Computed values

[r2SCAN] O vacancy near the interface of an Al2O3 and SiO2 bilayer on Si(001), Al2O3 outermost, 2.6 Å into the amorphous SiO2 from interface 4, the lower (001) face of Si against SiO2, at a site bonded to 2 Si, Fermi level at the VBM of Si, against O2 molecules (remark: one site in one model; the defect moves or rebonds away from this site; not checked against measurements): formation energy of the defect with charge q = +2 = 6.25 eV, formation energy of the defect with charge q = +1 = 6.42 eV
[PBE0-D3(BJ)//ωB97X-D3(BJ)] protolytic cleavage of a ligand from IrF6 by (CH3)2NNH2 yielding Ir(CH3N(CH3)NH)F5 and HF in the gas phase (remark: the same calculation in ωB97M-V missed its lab check on transition metals' reaction enthalpies; spin-contaminated; strong spin-orbit coupling is left out): ΔH_rxn at 298 K = -246.5 kJ mol⁻¹
[HSE06] 4H-silicon carbide, Ga-Ga pair (Ga_Si–Ga_Si), 4H, charge -1, S = 1/2, two hexagonal Si sites, approx. Cs symmetry: integrated spin density summed over all C sites = 0.91 electrons, integrated spin density summed over all Ga sites = 0.06 electrons, integrated spin density summed over all Si sites = 0.03 electrons
[ωB97M-V/C-PCM//B3LYP-D4] scission by HF(aq) with HCl(aq) of the Si–N bond in the Si(NHSiH3)F2-NHSiH3 cluster model of SiN_x, 1 M pre-complexed etchant, +3 explicit H2O, associative route (remark: this method missed its lab check; the change with temperature is unreliable; ωB97M-V's Si-N barriers are far below those from measured etch rates): base-10 logarithm of the per-bond Eyring rate in s⁻¹ at 80 °C and a pre-associated etchant concentration of 1 mol L⁻¹ = 4.1
[CCSD(T)//ωB97X-D3(BJ)] gas-phase dissociative electron attachment e⁻ + SiF3(OSiMe3) → SiF2(OSiMe3) + F⁻ (remark: not checked against measurements): 0 K thermochemical limit for the reaction = 3.78 eV
[DD-PBE0] V_O+H complex in a-InWO with In:W = 5:1 (remark: a learned potential made the glass; not checked against measurements; only 6 of 12 sites gave a value): reaction energy per H for filling the vacancy with H from H2(g), standard deviation over sites (q = +2 empty, q = +1 filled, EF at CBM) = 0.31 eV
[r2SCAN] gallium zinc oxide (amorphous, 5 Ga per 1 Zn), O atom (bonded to 3 Ga; 3.61 Å from the defect) at interstitial H (charge -1; as a hydroxyl; nearest metals Ga at 2.4 Å, Ga at 2.5 Å, Ga at 2.8 Å, Ga at 3.0 Å and Ga at 3.2 Å) (remark: such values missed their lab check; a learned potential made the glass; metals trap two of the electrons; includes a lasting rearrangement of the glass): nuclear quadrupole coupling constant C_Q of ¹⁷O = 5.18 MHz, asymmetry ηQ of the quadrupole coupling tensor = 0.47
[r2SCAN+rVV10] individual Os atom on an uncovered GaN(10-10) substrate (remark: this method missed its lab check on metal adatoms; the adatom is only metastable, as it can enter the surface; the adatom is metastable, as it's lower once it enters or rearranges the surface; functionals disagree on its spin): adsorption energy relative to the free atom (negative = bound) = -3.329 eV
[r2SCAN on HSE06 geometries] IGZO (space group P2/m), Sn-Li pair (Sn_Ga–Li_Zn), Ga and Zn ordered in rows, charge +1, spin 1/2, about C1 symmetry, nucleus: O with 2 Ga at 1.97 to 1.98 Å and 1 Li at 2.14 Å, with the most spin (remark: in a test radical the isotropic part was over 25% off the all-electron value): ¹⁷O Fermi contact term = -90.6 MHz, electron–nuclear dipolar coupling constant T for ¹⁷O (A∥ = A_iso + 2T) = -98.4 MHz
[RPBE on r2SCAN+rVV10 geometries] (001)-oriented ferroelectric PbZr0.5Ti0.5O3 film (P4mm) sandwiched between short-circuited iridium-terminated IrAl(001) electrodes, 16 cation planes thick, ending in (Zr,Ti)O2 below and PbO above, ordered alloy, CsCl-type IrAl strained to fit the film, abrupt single-domain model, polarized toward the top interface (remark: not checked against measurements; the electrode is strained by up to 5.7%; sensitive to the k-mesh): out-of-plane electric field E_film (negative if opposed to the polarization P) = -0.3 MV/cm
[HISS + one-dimensional multiphonon theory with HSE06 coupling] HfZrO4 (space group Pc), interstitial O, net spin 1 μB at charge +1 and 0 μB at charge 0 (remark: one charge is never the lowest (negative U); the host also self-traps holes; depends on where the coupling is taken; such values missed their lab check badly, and real capture can be far faster): direct non-radiative multiphonon capture cross-section for holes at 300 K, defect initially in charge state 0 = 5.5e-16 cm²
[harmonic transition-state theory on rev-vdW-DF2] reaction Ru(tmm)(CO)3* → Ru(CH2C(CH)CH2)(CO)3* + H* on Ru(10-15) precovered with 11.8 H per nm², 1.69 nm² cell, tmm: trimethylenemethane (remark: this method missed its lab check on clean surfaces' barriers; may be too fast, as any rise to the separated fragments isn't counted): log10 of the reactive sticking probability at 300 °C, assuming no blocking by the layer = 0.0
[r2SCAN-D4/SMD//B3LYP-D4] the aqueous cleavage of the Si-O bond of Si(CH2OH)(OH)2-OSiH3 (a cluster model of a low-k film or a silane's monolayer) by HF2⁻, 3 further explicit waters, etchant at 1 mol/L, associative path (remark: this method missed its lab check; the change with temperature is unreliable): log10(k_Eyring/s⁻¹) per bond at 80 °C with 1 mol/L etchant = 6.3
[r2SCAN+rVV10] free-standing (010) slab of nonpolar orthorhombic (Pbcn) ZrO2 with 6 cation layers, 2 adsorbed H2O per face per 26 Å² surface unit cell, indices based on a 5.0 × 5.6 × 5.2 Å unit cell (remark: not checked against measurements; the Pbcn crystal isn't quite a minimum; it may have no barrier to the lower form; sensitive to the arrangement of H; only metastable): magnitude of the vacuum-level step across the film = 0.00 eV
[r2SCAN] MgO (space group Fm-3m), Ti on Mg's site next to a vacancy of Mg, in its lowest form at each charge (remark: the supercell may bias an open shell's anisotropy; not checked against measurements): minimum dE_f/dε over defect orientations for biaxial tensile strain in the (001) plane, q = -1, EF at the VBM = -54 meV/%, max. slope of formation energy vs. (001) biaxial tensile strain across orientational variants of the defect, q = -1, EF = VBM = -19 meV/%, dE_f/dε for uniaxial stress ∥ [110] (ε > 0 in tension, q = -1, EF = E_VBM, min. over orientations) = -25 meV/%, max. dE_f/dε over orientations (uniaxial stress ∥ [110], tensile ε > 0, q = -1, EF = E_VBM) = -6 meV/%
[rev-vdW-DF2] bare (1-102) surface of α-Al2O3, ordered monolayer of the alcohol C10H5F17O (R-OH → RO* + H*, R = 1H,1H,2H,2H-perfluorodecyl, H* on a surface anion), 2.05 molecules/nm², 1 per cell (remark: not checked against measurements): reaction energy per molecule relative to the uncoated surface and gas-phase molecules (negative = favorable) = -2.66 eV, SAM formation energy per area vs the unfunctionalized surface and gas-phase precursor (favorable when negative) = -5.5 eV/nm²
[ωB97M-V//ωB97X-D3(BJ)] gaseous Ni(CH3S)Cl: 2S + 1 of the lowest-energy spin state = 3
[optB88-vdW//rev-vdW-DF2] SiH3CH3(ads) → SiH2CH3(ads) + H(ads) on acac-precovered (2.6 nm⁻²) Co/Si-terminated CoSi(100), 1.56 nm² cell, acac: acetylacetonate (remark: not checked against measurements): reaction energy for separately adsorbed reactants and products = 0.33 eV
[r2SCAN] indium zinc oxide (amorphous, 1 In per 1 Zn), Zn atom (bonded to 4 O; 3.68 Å from the defect) at an O vacancy holding one H (charge +1; as H on metal; the missing O was bonded to 1 In and 2 Zn; nearest metals Zn at 1.7 Å, Zn at 1.9 Å, In at 2.2 Å, Zn at 3.3 Å and Zn at 3.5 Å) (remark: not checked against measurements; a learned potential made the glass; without the cell's charged background, about 0.2 eV higher per unit of positive charge; with the core hole its sign may differ): initial-state chemical shift of the Zn 1s binding energy from its mean in the defect-free film = 0.47 eV, change in the atom's initial-state Zn 1s binding energy on introducing the defect = 0.12 eV
[PBE0-D3(BJ) on r2SCAN+rVV10 geometries] amorphous ZnSnO3, reaction Sn-O + H2 → Sn-H + H-O of one molecule with one Sn-O bond, lowest found in a search over such bonds (remark: the same calculation in r2SCAN+rVV10 missed its lab check on reaction energies; a learned potential made the glass; the search is unsure in glasses with a metal; reducing the cations instead may be far more favourable; the attacked bond doesn't fully break): reaction energy relative to the gas-phase molecule and the pristine glass (negative = exothermic) = 0.03 eV
[r2SCAN] diffusion of the Ni vacancy along the coincidence interface of NiAl(110) with O-terminated α-quartz SiO2(0001), coincidence-site match of 15:8 surface cells, θ = 30°, SiO2 strain 2.9%, 0.8% (remark: this method missed its lab check; an idealized interface): migration activation energy Ea,m parallel to [001] = 1.63 eV, migration activation energy Ea,m parallel to [1-10] = 2.15 eV, minimum migration barrier over directions, relative to the bulk value = -1.16 eV, migration barrier in the easiest direction minus the bulk's, plus the segregation energy = -2.28 eV
[transition-state theory on rev-vdW-DF2//r2SCAN+rVV10] amorphous-phase AlOF, ligand transfer F* + HI → I* + HF, which hands I to a top Al atom (originally bonded to 4 F and 2 O), lateral cell area of 1.39 nm² (remark: r2SCAN+rVV10 missed its lab check on barriers; a higher saddle may lie on the way; a lower path may exist; one site of one small amorphous model; the barrier may be largely the molecule's release from another site; the products lie above the transition state; the starting site has a lower form): log10 of the pseudo-first-order rate constant in s⁻¹ per free site, from the gas at 1 Torr and 150 °C = -4.0, log10 of the pseudo-first-order rate constant in s⁻¹ per free site, from the gas at 1 Torr and 250 °C = -2.9, log10 of the pseudo-first-order rate constant in s⁻¹ per free site, from the gas at 1 Torr and 350 °C = -2.1, log10 k (k in s⁻¹) at 150 °C, starting from the adsorbed state = -0.1, log10 k (k in s⁻¹) at 250 °C, starting from the adsorbed state = 2.2, log10 k (k in s⁻¹) at 350 °C, starting from the adsorbed state = 3.8
[r2SCAN+rVV10] pyridine adsorbed on graphite(0001), molecular adsorption, coverage 0.77 nm⁻²: total Bader charge summed over the adsorbate atoms, net of nuclear charge = 0.00 e, Δφ upon adsorption = -0.01 eV
[r2SCAN] nickel disilicide (space group Fm-3m), interstitial Ti: Ti Bader charge = 1.08 e, magnetic moment on the Ti atom = 0 Bohr magnetons, trace of the relaxation volume tensor = 12.9 Å3, closest Ti-Si contact = 2.46 angstrom, closest Ti-Ni contact = 2.79 angstrom